compound & symmetry & system & functional & result \\
\hline
BiKTe$_{2}$ & R-3m & (0001) plane strained biaxially by +1.6% & DFT-PBE & lowest zone-centre optic mode frequency (negative when imaginary) 57.16 cm⁻¹ \\
ordered W$_{0.25}$Mo$_{0.75}$O$_{3}$ & Pm & under uniaxial strain of -1.2% in the [100] direction & DFT-PBEsol & computed band-gap energy 0.96 eV \\